DFT results

With rev-vdW-DF2 on r2SCAN+rVV10 geometries, we obtain for the reaction Si-C + NH3 → Si-NH2 + H-C of one molecule with one Si-C bond in SiBCN glass (H atomic fraction 8%, model stoichiometry Si₂₈B₂₄N₅₄C₈H₁₀) (arithmetic mean across 3 typical bonds) (remark: the same calculation in r2SCAN+rVV10 missed its lab check on reaction energies; the glass is a bond-switching model; this glass's gap and easiest reactions may be those of defects; many such bonds gave no path; at some sites the attacked bond doesn't fully break) a reaction energy relative to the gas-phase molecule and the pristine glass (negative = exothermic) of 3.13 eV.

Calculations on the reaction O-H* + HfCp2Cl2 → O-Hf(C5H5)2Cl* + HCl (HfCp2Cl2 = dichlorobis(cyclopentadienyl)hafnium) at a full inhibitor layer of acetic acid (bound by AcOH + OH* → C2H3O2* + H2O; 3.4 per nm²), less one molecule per cell, on amorphous SiO₂ film surface with an areal OH density of 4.1/nm² (slab cell with a surface area of 1.45 nm²) with HSE06-D3(BJ)//r2SCAN+rVV10 (remark: not checked against measurements; one patch of a glass that a learned potential made; the separated products may be too high; the slab has a lower form) yield a ΔE, separated reactants → separated products of -0.16 eV.

With r2SCAN+rVV10//rev-vdW-DF2, we obtain for the reaction CH3NHCHCH2* → CH3NHCCH2* + H* on Ru(0001) (remark: not checked against measurements) an energy of reaction with all species adsorbed separately of -0.36 eV.

Calculations on the reaction H* + H* → H2(g) (recombinative desorption) at the two atoms of one dimer (Si-H and Si-H) on otherwise clean Si(001)-(2×1) with one subsurface Ga atom directly below the reaction site (lateral cell area of 2.36 nm²) with rev-vdW-DF2//r2SCAN+rVV10 (remark: not checked against measurements) yield a ΔE_rxn (separated products) of 1.78 eV, an E_rxn, adsorbed final state, no desorption of 1.71 eV and a desorption energy of the volatile product of 0.07 eV.

Calculations on the reaction WCl6* + Si* → WCl5* + SiCl* on W(110) with rev-vdW-DF2 (remark: this method puts whole depositions too far uphill) yield an energy of reaction with all species adsorbed separately of -3.27 eV.

Calculations on the reaction N-H* + MoO2(acac)2 → N-MoO2(acac)* + Hacac (MoO2(acac)2 = bis(acetylacetonato)dioxomolybdenum) on AlN(0001), with NH2 on three in four of the top Al atoms and NH3 on the rest (1.00 nm² cell) with optB88-vdW//r2SCAN+rVV10 (remark: not checked against measurements; the polar slab has an unscreened field) yield a net reaction energy with reactants and products at infinite separation and the surface annealed of -0.05 eV.

Calculations on the dissociation of adsorbed SiF₃N(CH₃)₂ into adsorbed N(CH₃)₂ and SiF₃ on the Si-terminated CoSi₂(111) surface with rev-vdW-DF2 (remark: not checked against measurements) yield an energy of reaction with all species adsorbed separately of -0.67 eV.

Calculations on the Cl-transfer step from adsorbed SiCl₄ to the Ir(111) surface, SiCl₄* → SiCl₃* + Cl* with r2SCAN+rVV10//rev-vdW-DF2 (remark: not checked against measurements) yield an energy of reaction with all species adsorbed separately of -1.77 eV.

With RPBE//rev-vdW-DF2, we obtain for the reaction SiH3SiH2SiH2* → SiH2SiH2* + SiH3* on Si-terminated NiSi2(111) (remark: not checked against measurements) an energy of reaction with all species adsorbed separately of -0.76 eV.

Calculations on the elementary step CH₃CH(CH₃)N* + O* → CH₃C(CH₃)N* + OH* on Cu(111) with optB88-vdW//rev-vdW-DF2 (remark: not checked against measurements) yield an energy of reaction with all species adsorbed separately of -0.56 eV.

With r2SCAN+rVV10//rev-vdW-DF2, we obtain for the bond scission of adsorbed SiClN(CH₃)₂ that gives N(CH₃)₂* and SiCl* on Si-terminated MoSi₂(112) with the tetragonal crystal structure (remark: not checked against measurements; the surface itself rearranges) an energy of reaction with all species adsorbed separately of 0.06 eV.

Calculations on detachment of CH₃NCH₂ from surface-bound Mo(CH₃NCH₂), with both CH₃NCH₂ and Mo staying adsorbed, on Mo(321) with r2SCAN+rVV10//rev-vdW-DF2 (remark: this method puts whole depositions too far uphill) yield an energy of reaction with all species adsorbed separately of 0.06 eV.

With r2SCAN+rVV10//rev-vdW-DF2, we obtain for the reaction H2* → 2 H* on Al/Sc-terminated Al3Sc(111) precovered with 10.3 H per nm² (lateral cell area: 1.16 nm²) (remark: not checked against measurements) an energy of reaction with all species adsorbed separately of -0.07 eV.

Calculations on the reaction Al-O + HF → Al-F + H-O of one molecule with one Al-O bond in non-crystalline Zr₂Al₂O₇ (for one 1.84 Å Al–O bond chosen for a low-energy transition state, attacked Al bonded to 5 O, leaving O bonded to 2 Al and 1 Zr at 99° and 106° to that bond) with r2SCAN on r2SCAN+rVV10 geometries (remark: the same calculation in r2SCAN+rVV10 missed its lab check on reaction energies; a learned potential made the glass; other bonds change too; the search is unsure in glasses with a metal; the molecule falls apart with no barrier; the attacked bond doesn't fully break) yield a reaction energy relative to the gas-phase molecule and the pristine glass (negative = exothermic) of -1.08 eV.

With rev-vdW-DF2, we obtain for AlCl₂I(a) → AlCl₂(a) + I(a) on the Al-terminated (110) face of Al₃Ta (remark: this method puts whole depositions too far uphill) an energy of reaction with all species adsorbed separately of 0.35 eV.

With RPBE//r2SCAN+rVV10, we obtain for the etch step *Mg + *OH + HCl(g) → *Mg-Cl + H2O(g) (HCl turning OH into H2O; once the site has reacted with 1 HCl) on bare MgO(100) (1.41 nm² cell) (remark: not checked against measurements; other bonds change too) a reaction energy ΔE at the most favourable site found (isolated reactants to isolated products) of 0.41 eV.